{"compound": "tetragonal AsCu4Ge3La2", "space_group": "P4mm, #99", "method": "PBEsol", "electronic DOS in a window of about ±0.4 eV centered on the Fermi energy [states/eV per atom]": 0.250}
{"compound": "PtNi12Sb3", "space_group": "P4/mmm", "method": "BEEF-vdW", "electronic DOS in a window of about ±0.4 eV centered on the Fermi energy [states/eV per atom]": 1.163}
{"compound": "monoclinic HfN7Zr6", "space_group": "C2/m, #12", "method": "r2SCAN", "electronic DOS in a window of about ±0.4 eV centered on the Fermi energy [states/eV per atom]": 0.307}
{"compound": "Y4CSeS2", "space_group": "P2/m", "system": "Br substituting for S (site 2 of 2), 1 in 8", "method": "r2SCAN", "electronic DOS in a window of about ±0.4 eV centered on the Fermi energy [states/eV per atom]": 0.288}
{"compound": "tetragonal AuRu2Y3", "space_group": "P4/mmm, #123", "method": "HSE06", "electronic DOS in a window of about ±0.4 eV centered on the Fermi energy [states/eV per atom]": 0.410}
{"compound": "orthorhombic Ag2Ba", "space_group": "Cmmm, #65", "system": "In replacing Ag (In_Ag), 1 in every 16 substituted", "method": "PBEsol", "electronic DOS in a window of about ±0.4 eV centered on the Fermi energy [states/eV per atom]": 0.486}
{"compound": "orthorhombic lead dioxide", "space_group": "Pnma, #62", "system": "Si replacing O (Si_O) (4-fold site), 1 in every 16 substituted", "method": "r2SCAN", "remark": "doubtful: the average over energy may be far from the value at the Fermi level itself, and can even change the other way", "electronic DOS in a window of about ±0.4 eV centered on the Fermi energy [states/eV per atom]": 0.099}
{"compound": "hexagonal Al5W", "space_group": "P6_322, #182", "system": "Mn replacing W (Mn_W), 1 in every 6 substituted", "method": "LDA", "electronic DOS in a window of about ±0.4 eV centered on the Fermi energy [states/eV per atom]": 0.221}